compound, case, theory, remark, out-of-plane IR intensity per cell [km/mol]
(101)-oriented alpha-cristobalite SiO₂ with 4.9 Q3 Si-OH surface sites per nm², "band of the antisymmetric Si-Cl stretch of Cl bonded to Si (2 modes per cell) at the reacting site after the step O-SiMe3* + SiCl4 → O-SiCl3* + SiMe3Cl (earlier: SiMe3(NMe2) binds at O-H and loses NMe2 as HNMe2), 1.6 nm² cell", HSE06-D3(BJ), not checked against measurements; the product may have lower forms, 0.3